In2Sc2SeS5 (Cm); optPBE-vdW; calculated smallest direct gap 1.022 eV